DFT results

According to HSE06 on r2SCAN geometries, a Ga atom (bonded to 4 O at 1.82 to 1.85 Å) in amorphous Ga2O3 (defect-free, quenched sample 6) (remark: such values missed their lab check; a learned potential made the glass) has a ⁷¹Ga C_Q of -17.6 MHz.

According to PBE0-D3(BJ)//ωB97X-D3(BJ), the gas-phase protolysis Ir(acac)(cod) + (CH3)2NNH2 → Ir(CH3N(CH3)NH)(cod) + Hacac (Hacac: acetylacetone (enol), acac: acetylacetonate, cod: 1,5-cyclooctadiene) (remark: the same calculation in ωB97M-V missed its lab check on activation energies; the saddle lies below the separated products) has a ΔH‡ (298 K, singlet path, vs. separated reactants) of 62.8 kJ/mol.

According to LAK ΔSCF on r2SCAN geometries, an O atom (neighbours In at 2.08 Å (which has 5 O), In at 2.14 Å (6 O), In at 2.21 Å (6 O), In at 2.30 Å (6 O)) in a-InZnO (In:Zn = 5:1) (defect-free, quenched sample 5) (remark: not checked against measurements; a learned potential made the glass) has a ΔBE(O 1s) relative to the O mean in the defect-free film of 0.21 eV.

According to r2SCAN-D4/SMD//B3LYP-D4, the wet-etch step in which HCl in water breaks the Sc-N bond of the ScN cluster model Sc(OH)F(H₂O)-NHSc(OH)₂(H₂O) (3 further explicit waters, etchant at 1 mol/L, its parts already together, a path on which the metal first binds the new group) (remark: this method missed its lab check; the change with temperature is unreliable; the metal has fewer neighbors than in many solids, so may react far more easily than its film; the metal may hold too few waters; ωB97M-V's barriers on metals are below measured ones; forms with a further bridge, which can be much lower, were left out) has a lg(k/s⁻¹) per bond from Eyring theory at 80 °C and c(preassociated etchant) = 1 mol/L of 6.1.